- interstitial H near the interface of ZrO2/SiO2 on Si(001), 1.0 Å into the amorphous ZrO2 from interface 3, the second interface of SiO2 with ZrO2, bonded to 1 O at charge +1, bonded to 2 Zr at charge -1: r2SCAN meta-GGA (remark: one site in one model; not converged with the cell's size; its depth differs with its charge; the same calculation in HSE06 missed its lab check) Fermi energy relative to the Si VBM at which charge states +1 and -1 are equally stable 0.14 eV
- elementary step PF2O* + * → PFO* + F* on Pt(111): r2SCAN+rVV10//rev-vdW-DF2 (remark: not checked against measurements) reaction energy relative to isolated adsorbed species, without coadsorbate interactions 1.00 eV